Calculated properties

formula, functional, remark, shortest bond from adsorbate Rh to surface Rh [angstrom], "shortest interfacial N–Rh bond, adsorbate N to surface Rh [angstrom]", "shortest interfacial C–Rh bond, adsorbate C to surface Rh [angstrom]", maximum Rh-C bond length within the adsorbate [angstrom], maximum C-N bond length within the adsorbate [angstrom], d(C–C) in the adsorbate [angstrom]
Rh(CH₃NC(CH₃)NCH₂)(CO)₂(ads) on Rh(111), rev-vdW-DF2, a bond is so stretched that an adsorbate may be little more than its pieces; a ligand is bound by another atom than usual, 2.57, 2.10, 1.98, 2.09, 1.47, 1.50